Simulation summary

Calculations on tantalum nitride (TaN) (space group P6<sub>3</sub>/mmc, hexagonal) (lattice fixed to that of ZrN) with PBEsol (remark: doubtful) yield a Fermi velocity averaged over the Fermi surface of 5.165 10⁵ m/s. Calculations on PbTaCSn (space group P3m1, trigonal) with PBEsol (remark: doubtful) yield a Fermi velocity averaged over the Fermi surface of 4.406 10⁵ m/s. Calculations on BiBPAs (space group R3m, rhombohedral) with r2SCAN (remark: doubtful) yield a Fermi velocity averaged over the Fermi surface of 5.514 10⁵ m/s. With PBEsol, we obtain for In3Ga (space group Cmmm) (-1.5% biaxial strain in the (100) plane) (remark: doubtful) a Fermi velocity averaged over the Fermi surface of 11.56 10⁵ m/s and a strain energy of 3.666 meV per atom. Calculations on ruthenium antimonide (Ru<sub>3</sub>Sb) (space group Pm-3m, cubic) (lattice fixed to that of Ni<sub>3</sub>Sb) with PBE (remark: doubtful) yield a Fermi velocity averaged over the Fermi surface of 2.989 10⁵ m/s. Calculations on ZrNbMo<sub>2</sub> intermetallic (space group P2/m, monoclinic) with PBE+U (remark: doubtful) yield a Fermi velocity averaged over the Fermi surface of 4.437 10⁵ m/s. With PBEsol, we obtain for ZrN (space group P63/mmc) (-3% uniaxial strain along [1-100]) (remark: doubtful) a Fermi velocity averaged over the Fermi surface of 4.717 10⁵ m/s. With rev-vdW-DF2, we obtain for cadmium tin selenide (CdSnSe<sub>2</sub>) (space group P4mm, tetragonal) a Fermi velocity averaged over the Fermi surface of 4.194 10⁵ m/s. Calculations on sodium copper fluoride (NaCuF<sub>2</sub>) (space group P4/mmm, tetragonal) with optB88-vdW yield a Fermi velocity averaged over the Fermi surface of 1.823 10⁵ m/s. Calculations on Ag<sub>2</sub>Hg intermetallic (space group P-6m2, hexagonal) with PBE (remark: doubtful) yield a Fermi velocity averaged over the Fermi surface of 12.12 10⁵ m/s. With PBE, we obtain for gold copper fluoride (AuCuF<sub>2</sub>) (space group R3m, rhombohedral) (at 1.5 gigapascals) a Fermi velocity averaged over the Fermi surface of 0.954 10⁵ m/s and a largest atomic spin magnetic moment of 0.186 μ_B. Calculations on hexagonal close-packed Ir ((0001) plane strained biaxially by +2%) with PBEsol (remark: doubtful) yield a Fermi velocity averaged over the Fermi surface of 4.802 10⁵ m/s and a strain energy of 22.77 meV per atom. Calculations on hafnium ruthenium nitride (HfRuN<sub>2</sub>) (space group P-6m2, hexagonal) (lattice fixed to that of HfZrN<sub>2</sub>) with PW91 (remark: doubtful) yield a Fermi velocity averaged over the Fermi surface of 2.180 10⁵ m/s. With PBEsol, we obtain for Se (space group C2/m, monoclinic) a Fermi velocity averaged over the Fermi surface of 5.970 10⁵ m/s. Calculations on tantalum silicide (TaSi) (space group P6<sub>3</sub>/mmc, hexagonal) (at 4.5 gigapascals) with PBE (remark: doubtful) yield a Fermi velocity averaged over the Fermi surface of 3.885 10⁵ m/s. With PBEsol, we obtain for titanium molybdenum nitride (TiMoN<sub>2</sub>) (space group P-3m1, trigonal) ((0001) plane strained biaxially by +1%) a Fermi velocity averaged over the Fermi surface of 3.380 10⁵ m/s, a strain energy of 3.708 meV per atom and a direction-averaged in-plane stress σ<sub>ip</sub> (positive for tension) of 6.465 GPa.